| compound | symmetry | case | theory | remark | result |
|---|---|---|---|---|---|
| AlCuNi(010) slab | Cm | 8.2 Å film | PBE | - | avg. NN distance rNN 2.426 Å; slab thickness d between the centres of the outermost atoms 6.907 Å; shortest interatomic distance 2.384 Å |
| MoReS2Se2 | C2/m | substitutional antimony on the selenium site (next to 1 Mo and 2 Re), 25% Sb | PBE+D3(BJ) | - | average DOS within approximately ±0.4 eV of the Fermi level 0.264 states/eV per atom |
| Al2GaAs3 | Imm2 | - | PBEsol | - | theoretical electronic band gap 1.35 eV |
| Be10HfZr | P6/mmm | neutral Be vacancy (site 3 of 3), 36-atom cell | PBEsol | - | average DOS within approximately ±0.4 eV of the Fermi level 0.304 states/eV per atom |
| CoPdAs | Pnma | (010) surface, 5.5 Å film | PBEsol | - | theoretical electronic band gap 0.00 eV |
| SnBa3O5 | I4/mcm | - | PBEsol | - | GH 34.99 GPa; modulus of elasticity (Hill average) 89.51 GPa; c11 105.8 GPa; c12 32.55 GPa; c13 54.75 GPa; c33 121.0 GPa |
| AgLi(001) slab | I41/amd | 9.1 Å film | PBE | - | vacuum work function 3.32 eV |
| VCa2N3(001) slab | C2/c | 11.5 Å film | CHGNet 0.3.0 (machine-learned potential) | - | surface energy γ 0.57 J m-2 |
| MnVB2 | Amm2 | - | PBEsol | - | polycrystalline Poisson's ratio ν (Hill average) 0.210; isotropic aggregate VP 9.310 km/s; polycrystalline transverse sound velocity 5.642 km/s; elastic Debye temperature θD 912.2 K |
| CrNbW2N4 | P3m1 | substitutional sulfur on the nitrogen site (site 6 of 8), 12.5% S | PBEsol | - | average DOS within approximately ±0.4 eV of the Fermi level 0.522 states/eV per atom |
| SnSSe | P3m1 | two-dimensional (2D) nanosheet, 2 layers | PBE0@PBE | - | theoretical minimum direct band gap 2.609 eV |
| CoFeAs2(010) slab | Pmn21 | 15.6 Å film | PBE | doubtful | vacuum work function 4.67 eV |